O6 Pb3 Ru1 (space group Cmc21, orthorhombic), neutral vacancy on the oxygen sublattice (VO) (site 1 of 4), 40 atoms per supercell by r2SCAN+rVV10 => total spin moment m_s of the cell 8 μB, largest local magnetic moment (spin contribution) 1.017 μB
O8 P2 Sc1 V1 (space group C2/m, monoclinic), neutral vanadium self-interstitial, 36 atoms per supercell by BLYP => total spin moment m_s of the cell 11 μB, largest local magnetic moment (spin contribution) 2.617 μB
BaTiAs2O8 (space group P-3), Cl substituting for O (4-fold site), 1 in 24 by r²SCAN => total spin moment m_s of the cell 1 μB, largest local magnetic moment (spin contribution) 0.258 μB
S3 Se1 Zn4 (space group R3m, rhombohedral), substitutional copper on the zinc site (CuZn) (site 3 of 4), 1 out of 16 by r2SCAN+rVV10 (remark: doubtful: the moment doesn't fit the electron count, so bands are partly filled on this k-mesh) => total spin moment m_s of the cell 0.592 μB, largest local magnetic moment (spin contribution) 0.297 μB
Mo2 S1 Se2 Te1 (space group P3m1, trigonal), neutral vacancy on the molybdenum sublattice (VMo) (next to 3 S and 3 Se), 24 atoms per supercell by r2SCAN+rVV10 (remark: doubtful) => total spin moment m_s of the cell 0.000 μB
post-perovskite sodium trifluorozincate, neutral hydrogen at an interstitial site (H_i), 30 atoms per supercell by AM05 (remark: doubtful) => total spin moment m_s of the cell 0.226 μB, largest local magnetic moment (spin contribution) 0.046 μB
inverse trirutile Cr2WO6, neutral tungsten antisite on the chromium site (WCr), 36 atoms per supercell by r²SCAN (remark: not the ground state; doubtful: the moment doesn't fit the electron count, so bands are partly filled on this k-mesh) => total spin moment m_s of the cell 20.28 μB, largest local magnetic moment (spin contribution) 2.578 μB
strontium borophosphate (SrBPO5) (space group P3121, trigonal), neutral hydrogen at an interstitial site (H_i), 24 atoms per supercell by mBEEF => total spin moment m_s of the cell 1 μB
Cd4 Ge1 O16 Sn5 (space group P-1, triclinic), neutral vacancy on the cadmium sublattice (VCd) (site 2 of 2), 26 atoms per supercell by optB88-vdW => total spin moment m_s of the cell 2 μB, largest local magnetic moment (spin contribution) 0.741 μB
4H-carborundum (space group P63mc, hexagonal), substitutional tungsten on the silicon site (WSi) (site 1 of 2), 1 out of 16 by LDA => total spin moment m_s of the cell 0.000 μB, largest local magnetic moment (spin contribution) 0.000 μB
Al7 As2 Sb5 (space group R3m, rhombohedral), substitutional germanium on the aluminum site (GeAl) (site 3 of 7), 1 out of 21 by HSE06 (remark: doubtful) => total spin moment m_s of the cell 0.500 μB, largest local magnetic moment (spin contribution) 0.057 μB
thallous molybdate (Tl2MoO4) (space group C2, monoclinic), substitutional vanadium on the molybdenum site, 1 out of 4 by WC => total spin moment m_s of the cell 1 μB, largest local magnetic moment (spin contribution) 0.323 μB
Cd5ZnS4Se2 (space group Cm), neutral Cd vacancy (site 4 of 5), 24-atom cell by vdW-DF2 (remark: doubtful: the moment doesn't fit the electron count, so bands are partly filled on this k-mesh) => total spin moment m_s of the cell 1.07 μB, largest local magnetic moment (spin contribution) 0.144 μB
cubic InN, Er substituting for In, 1 in 16 by r²SCAN => total spin moment m_s of the cell 3.074 μB, largest local magnetic moment (spin contribution) 2.969 μB
Ga2 In1 N3 (space group Pmn21, orthorhombic), substitutional cadmium on the indium site (CdIn), 1 out of 4 by LDA (remark: doubtful) => total spin moment m_s of the cell 0.000 μB, largest local magnetic moment (spin contribution) 0.000 μB
Cd1 Mg1 S3 Zn1 (space group Cm, monoclinic), neutral hydrogen at an interstitial site (H_i), 36 atoms per supercell by r²SCAN => total spin moment m_s of the cell 1 μB, largest local magnetic moment (spin contribution) 0.164 μB